DFT results

1. YRh2Si2(100) (I4/mmm), 6.0 Å thick film: r²SCAN work function Φ 4.2 eV
2. Ti3MoN2 (Imm2), (100) surface, 6.3 Å film: GGA-PBE work function Φ 3.6 eV
3. Au3CuIn2, (110) film, about 8 Å thick, with Al for the outermost In: DFT-LDA (remark: doubtful) work function Φ 5.0 eV
4. Au2Cu(0001) (P-3m1), 19.8 Å thick film: DFT-LDA work function Φ 5.2 eV